Calculated properties

r2SCAN+rVV10 gives BaAg2GeSe2S2 (C2) an energy offset between the first and second valence bands of 1.42 eV. r2SCAN+rVV10 gives Ag2CdSiTeSe3 (Cm) an energy offset between the first and second valence bands of 0.17 eV. r2SCAN+rVV10 predicts that C14H14O3 (P-1) has an energy offset between the first and second valence bands of 0.06 eV. r2SCAN+rVV10 predicts that Ba2YGaTe5 (Cmc21) has an energy offset between the first and second valence bands of 0.01 eV. r2SCAN meta-GGA predicts that MgNbRuAl (F-43m) has an energy offset between the first and second valence bands of 0.00 eV. r2SCAN meta-GGA predicts that BaLa2In2S7 (Pbam) has an energy offset between the first and second valence bands of 0.02 eV. r2SCAN meta-GGA gives Pb2HoAl3O8 (Pn-3m) an energy offset between the first and second valence bands of 0.00 eV. r2SCAN meta-GGA gives Cs3BeF5 (I4/mcm) an energy offset between the first and second valence bands of 0.00 eV. r2SCAN+rVV10 predicts that NaHgReO4 (Cmcm) has an energy offset between the first and second valence bands of 0.39 eV. r2SCAN+rVV10 gives C11H15ClN2O3S (P-1) an energy offset between the first and second valence bands of 0.00 eV. r2SCAN meta-GGA gives Ba3O(CO4) (I4/mcm) an energy offset between the first and second valence bands of 0.00 eV. r2SCAN+rVV10 gives BaInBrCl2 (P21/m) an energy offset between the first and second valence bands of 0.00 eV.